First-principles data

According to LDA, TaNbAgCl12 (space group P1) has an energy of mixing ΔE_mix (reference states: Ta2AgCl12 and Nb2AgCl12, both in space group P-1) of 0.004 meV/atom.